[transition-state theory on HSE06-D3(BJ)//r2SCAN+rVV10] OH-terminated SiO2(101) (α-cristobalite, single silanols, 4.9 OH nm⁻²), etch step (*CH2)SiF3 + HF(g) + H2O(g) → *CH3 + H2O(g) + SiF4(g) (HF breaking the last Si-C back bond, with H2O as the proton's relay), simulation cell of 1.63 nm² (remark: r2SCAN+rVV10 missed its lab check on barriers): log10 of the rate constant in s⁻¹ for passage from the adsorbed state through the TS at 25 °C = -19.3, log10 of the rate constant in s⁻¹ for passage from the adsorbed state through the TS at 250 °C = -5.7, log10 of the rate constant in s⁻¹ for passage from the adsorbed state through the TS at 600 °C = 1.6